Computed values

We ran rev-vdW-DF2 on In in place of one Sc atom 2.6 Å below the Sc-terminated ScSi(010) surface (axes c < a < b) (remark: this method missed its lab check on pure metals; run without spin, though it may be magnetic) and found that its substitutional impurity formation energy (μ_In set by gaseous InH3 minus 3/2 H2, μ_Sc by bulk solid Sc) is 0.73 eV and its energy change on moving the impurity to this site from an equivalent site 4.8 Å below the surface is 0.01 eV.

When a freestanding [100]-oriented nanowire, 0.73 nm in diameter, of Ni [Fm-3m, no. 225] (periodic cell of 14 atoms, current parallel to the wire, at 300 K) is calculated with PBEsol (remark: not checked against measurements; a lower magnetic state may have been missed), the ballistic conductance at E − E_F = -0.2 eV is 6.38 G₀, the ballistic conductance at E − E_F = -0.1 eV is 6.60 G₀, the ballistic conductance at E − E_F = +0.1 eV is 6.68 G₀ and the ballistic conductance at E − E_F = +0.2 eV is 5.26 G₀.

We ran r2SCAN on the fluorine-silicon pair (F_i–Si_Ga) in wurtzite GaN [P63mc, no. 186] (charge 0, Cs symmetry, local vibrational mode: the 6th highest of 10 found about its light atoms, shared by the defect's F and Si, in a phonon gap) (remark: further local modes may be missing) and found that its fractional contribution to the mode kinetic energy from a Ga neighbour 2.02 Å away from the F of the defect is 0.03, its fractional contribution to the mode kinetic energy from a Ga neighbour 2.01 Å away from the F of the defect is 0.02 and its angle between the c axis and the displacement of the defect F atom is 55 °.

When the Mo recoil in MoS2 (2H stacking, CN = 6 (S), N = 150 atoms, T = 0 K, lattice from r2SCAN+rVV10, recoil tilted ~3° from [-1010], 38° from the vector to a bonded atom, impact parameter b = 1.5 Å for the S 1.9 Å downrange) is calculated with r2SCAN molecular dynamics, the peak kinetic energy of the most energetic secondary recoil for a primary recoil of 35.7 eV is 7.0 eV, the peak kinetic energy of the most energetic secondary recoil for a primary recoil of 39.1 eV is 7.6 eV, the peak kinetic energy of the most energetic secondary recoil for a primary recoil of 42.8 eV is 8.2 eV, the peak kinetic energy of the most energetic secondary recoil for a primary recoil of 46.9 eV is 8.9 eV and the peak kinetic energy of the most energetic secondary recoil for a primary recoil of 51.4 eV is 9.5 eV.

We ran r2SCAN on r2SCAN+rVV10 geometries on a C atom (in C6H16NSi; bonded to H, N and 2 C; one of 2 alike) of reacted SiH3(NiPr2) (split into C6H16NSi (on Cu) and H (on Cu)) on adsorbate-free Cu (100) facet (coverage 0.99 × 10¹⁴ cm⁻²) (remark: other products may be lower) and found that its ground-state partial charge on C from Bader analysis is 0.39 e and its CLS_max − CLS_min for C 1s over like atoms (initial state) is 0.10 eV.

When the reaction GeH4(g) + H* → GeH3* + H2(g) (exchange with a surface group; the molecule's H atom bonds to the surface group's H atom, and the rest of the molecule stays on the surface) at a surface In atom on H-covered InN(0001) (H on three top atoms in four, 1.30 nm² cell) is calculated with transition-state theory on RPBE//r2SCAN+rVV10 (remark: not checked against measurements), the log rate (base 10, s⁻¹ per free site) with the gas at 1 Torr as the initial state, at 400 °C is -3.3, the log rate (base 10, s⁻¹ per free site) with the gas at 1 Torr as the initial state, at 550 °C is -2.0 and the log rate (base 10, s⁻¹ per free site) with the gas at 1 Torr as the initial state, at 700 °C is -1.1.

When a surface O atom (bonded to 2 H and Hf; donating an H bond to O; 0.2 Å below the adsorbate-free surface's top heavy atom) beside intact adsorbed MoO2Cl2 on hydroxylated m-HfO2(-111) with 2.3 terminal OH, 2.3 bridging OH and 2.3 H2O per nm² (coverage 0.76 × 10¹⁴ cm⁻²) is calculated with r2SCAN ΔSCF on r2SCAN+rVV10 geometries (remark: its lab check passed, but had no case like this; a bond of the surface opens), the O 1s binding energy (referenced to the vacuum level of the adsorbate-free surface, calibrated to one measured line) is 538.44 eV, the ΔBE(O 1s) vs. the substrate peak is 3.70 eV, the initial-state part of BE(O 1s) − BE(substrate O 1s) is 1.92 eV and the relaxation contribution to the O 1s chemical shift with respect to the substrate peak is 1.78 eV.

When Rh(CH2CHCH2)3* → Rh(CH2CHCH2)2* + CH2CHCH2* on NH-precovered Rh(211) (7.9 NH/nm²) (A = 1.78 nm²) is calculated with harmonic transition-state theory on r2SCAN+rVV10//rev-vdW-DF2 (remark: the same calculation in rev-vdW-DF2 missed its lab check on clean surfaces' barriers; the slab's lower magnetic state isn't used; may be too fast, as any rise to the separated fragments isn't counted), the log10 of the unblocked reaction probability per gas-surface encounter at 300 °C (no blocking by the layer) is 0.0.